Calculated properties

We ran HSE06 on rhombohedral Y3LaBa3O9 [R3, #146] (remark: doubtful: the cell and its end members may not have kept one structure) and found that its enthalpy of mixing ΔH_mix from the R3 end members Ba3Y4O9 and Ba3La4O9 is 3.457 meV per atom.